Computed values

Compound; Space group; System; Method; Remark; Result; measured
Ti2CN(010) slab; No. 65; slab thickness = 10.6 Å; DFT-r2SCAN; -; E_vac − EF 3.36 eV; -
Nb4CNS2(11-20) slab; No. 164; slab thickness = 6.6 Å; DFT-PBE; -; γ_surf 1.48 J m-2; -
Ge2C3Si3; No. 156; -; DFT-PBE; -; "density ρ 3.900 g/cm³; average nearest-neighbour interatomic distance 1.911 Å; unit-cell parameter a 3.105 Å; c-axis lattice parameter 13.54 Å; avg. distance from Ge to its 4 NNs 2.459 Å; avg. distance from C to its 4 NNs 1.920 Å"; -
α-quartz SiO2(0001) slab; No. 154; slab thickness = 9.1 Å; HSE06@PBE; -; EA 4.11 eV; SiO2 (amorphous): electron affinity 0.9 eV (300 K, approximate)
TiNbO4(010) slab; No. 65; slab thickness = 10.2 Å; WC; -; DOS within ~0.2 eV of EF 0.581 states/eV per atom; -
β-NaFeO2-type ZnGeN2(100) slab; -; slab thickness = 8.2 Å; revPBE+D3(BJ); -; calculated E_gap 1.16 eV; bulk ZnGeN2 (Pna21): band gap 3.2 eV
RhAl2; P4/mmm; neutral N interstitial, 24-atom cell; DFT (LDA); -; DOS within ~0.4 eV of EF 0.302 states/eV per atom; -
SnSi4C5; No. 156; Va_C^{0} center (site 2 of 5), 40-atom supercell; DFT-PBEsol; -; "average outward displacement of the defect's nearest neighbors 0.006 Å; maximum host-atom displacement Δr_max 0.170 Å"; -
In3GaSe3S; Cm; sheet, 2 layers; HSEsol; -; calculated minimum direct band gap 1.911 eV; -
WMo3Te8; No. 44; W_Mo^{0} center (site 1 of 2), 24-atom supercell; rev-vdW-DF2; -; "calculated maximum gap around the Fermi energy 0.744 eV; calculated ε(lowest unoccupied) − ε(highest occupied) 0.744 eV"; -
Zr2TiSe6; No. 12; -; rev-vdW-DF2; -; ΔEf -1.28 eV per atom; -
InGaO3; R32; -; DFT (LDA); -; electron effective mass m* 0.16 m0; -
ScInN2; No. 123; -; DFT-PBEsol; -; "Hill-averaged shear modulus GH 121.3 GPa; Young's modulus (Voigt–Reuss–Hill average) 301.3 GPa; elastic stiffness coefficient c11 383.1 GPa; elastic stiffness coefficient c12 82.25 GPa; elastic stiffness coefficient c13 128.2 GPa"; -
HfZr2TiSO7; No. 5; -; WC; doubtful; hole effective mass mh* harmonically averaged over directions 1.270 m0; -
In4AlGaSe3S3; No. 8; -; PET-OMat-S+D3(BJ) (machine-learned potential); -; "Hill-averaged shear modulus GH 15.50 GPa; Young's modulus (Voigt–Reuss–Hill average) 39.28 GPa; maximum zone-centre vibrational frequency of the computational cell 366.9 cm-1; ΔE_mix vs. Cm In4Ga2Se3S3 and Cm In4Al2Se3S3 -9.452 meV/atom; Poisson's ratio from the Hill-averaged bulk and shear moduli 0.268"; -
In3Al4PAs6; No. 8; -; DFT-PBE; -; ΔEf -0.38 eV per atom; -